Calculated properties

TlFeF6 (R-3)
functional: HSE06 (on a learned potential's structures, which DFT didn't relax again where its forces were small, with any size correction from that potential's own relaxations, and in HSE06's lattice)
migration barrier for F by vacancies along the easiest path, by HSE06: 0.465 eV

NiSnF4 (C2/c), ion: F, by: vacancy, directions: 1
functional: HSE06 (on a learned potential's structures, which DFT didn't relax again where its forces were small, with any size correction from that potential's own relaxations, and in HSE06's lattice)
migration barrier for F by vacancies along the easiest path, by HSE06: 0.511 eV

ZnMnF6 (R-3)
functional: HSE06 (on a learned potential's structures, which DFT didn't relax again where its forces were small, with any size correction from that potential's own relaxations, and in HSE06's lattice)
migration barrier for F by vacancies along the easiest path, by HSE06: 0.932 eV